We ran rev-vdW-DF2 on a single Ta adatom on 4H-SiC(0001), with one H on each top Si atom (adsorbate–surface reactions permitted) (remark: the same calculation in r2SCAN+rVV10 missed its lab check; it reacts with the surface, and a lower structure may well be missing) and found that its binding energy against the free atom (positive if bound) is 3.75 eV.

We ran r2SCAN+rVV10 on layer-doped Pca21 ZrO2 (Y cation fraction 6.25%, adjacent cation planes parallel to the ab plane filled in succession, charge compensated by vacancies on 1.56% of the O sublattice) (Zr30Y2O63 supercell, cell shape and volume relaxed to zero stress) and found that its volume per cation site is 34.23 Å³ and its mean polar displacement of the anions from their fluorite sites is 0.242 Å.

We ran PBEsol ΔSCF on r2SCAN+rVV10 geometries on a surface Si atom (bonded to 4 Ni and Si, and to Cl and Mo of the adsorbate; 0.2 Å above the adsorbate-free surface's top heavy atom) beside intact adsorbed MoOCl4 on bare NiSi(010), in the setting Pnma, whose b is the shortest axis (coverage 0.89 per nm²) (remark: its lab check passed, but had no case like this; the thin slab distorts; the surface is metastable, as it has a lower form; at best metastable, as a reacted form is lower) and found that its core-level Si 2p3/2 binding energy (from the Fermi level, calibrated to one measured line) is 99.95 eV and its core-level Si 2p3/2 binding-energy shift (relative to the substrate's own line) is 0.19 eV.

When atomic hydrogen on the bare AlN(10-10) surface (coverage of 1.08 nm⁻²) is calculated with r2SCAN+rVV10, the shortest bond from adsorbate H to surface N is 1.02 Å.